DFT results

At the HSE level, aluminum-site tantalum (TaAl) in sapphire (alumina) (most favourable atomic arrangement for each defect charge) (remark: not checked against measurements) shows a relaxation volume of the defect with charge +2, electron chemical potential at the VBM of 9.9 Å^3, a defect relaxation volume in charge state +2 at E_F = E_CBM of 26.3 Å^3, a dE_f/dε_∥ ((001) biaxial strain, tension positive, charge state +2, E_F = E_VBM) of -84 meV/% and a first derivative of the defect formation energy with respect to tensile strain, [100] uniaxial stress, q = +2, Fermi level pinned at the top of the valence band of -29 meV/%.
According to rev-vdW-DF2, the dissociation of BH2N(C(CH3)(NCH3))(CH3)* into Me-amd* and BH2* on Ru(10-11) (Me-amd: N,N'-dimethylacetamidinate) (remark: this method missed its lab check) has an activation energy from the adsorbed reactant of 1.13 eV and an apparent activation barrier, referenced to the gas-phase reactant of -2.66 eV.
At the r²SCAN level, Cd on Al's site at the I2 stacking fault on (0001) in AlN (P63mc) (charge -1) shows a Bader charge on Cd at the site closest to the fault plane of 0.93 e, a d_NN(Cd), site closest to fault plane of 2.159 Å, a Bader charge of Cd far from the fault of 0.97 e and a nearest-neighbor distance of Cd far from the fault of 2.164 Å.
At the scalar-relativistic PBE0 level, an isolated neutral Ca–Ti atom pair (b = 0 trajectory on the lowest electronic state found, as a function of relative translational energy) (remark: not checked against measurements) shows an internuclear separation at closest approach for E = 1 eV of 2.074 Å, an internuclear separation at closest approach for E = 3 eV of 1.801 Å, an internuclear separation at closest approach for E = 10 eV of 1.505 Å, an internuclear separation at closest approach for E = 30 eV of 1.238 Å, an internuclear separation at closest approach for E = 100 eV of 0.943 Å and an internuclear separation at closest approach for E = 300 eV of 0.711 Å.